compound  space group  case  functional  result
tetragonal Zr₂WRu₅B₂  P4/mbm, No. 127  -  r2SCAN  enthalpy of formation -0.62 eV per atom
orthorhombic Ni₃SnGe  Pmma, No. 51  -  r2SCAN  enthalpy of formation -0.23 eV per atom
Gd12Al12O35  P1  -  HSE06  theoretical electronic band gap 2.93 eV
orthorhombic Cr₁₆SiB₁₅  Amm2, No. 38  (111) face, without spin polarization  PBEsol  surface energy 2.88 J/m²
tetragonal Cd₂GeTe₄  P4̄2m, No. 111  -  r2SCAN+rVV10  magnetization M 0.00 μB per atom
orthorhombic Zr₅CSb₃  Pnma, No. 62  -  r2SCAN  magnetization M 0.00 μB per atom
Tl2HgCdInTa3O14  C2/c  -  PBEsol  magnetization M 0.00 μB per atom
O3-NaCoO2  R-3m  -  r2SCAN+U  shear modulus 107 GPa; E 262 GPa
monoclinic SrCaScTaO₆  Pc, No. 7  -  r2SCAN  enthalpy of formation -3.49 eV per atom
Mg2RhSb3O10(OH)2  P-1  -  PBEsol  mass per unit volume 4.95 g/cm³; energy above the convex hull of competing phases 82 meV atom⁻¹
rutile TaO2  P42/mnm  -  r2SCAN  particle elongation (Gibbs–Wulff construction) 1; flatness of the Wulff polyhedron 1.13; area-averaged γ of the equilibrium crystal shape (ECS) 1.30 J/m²; formation energy of a 5 nm nanoparticle -2.689 eV per atom; Wadell sphericity of the Wulff polyhedron 0.97
monoclinic B₅As₃S₃  Cc, No. 9  (010) face  r2SCAN+rVV10  surface energy 1.10 J/m²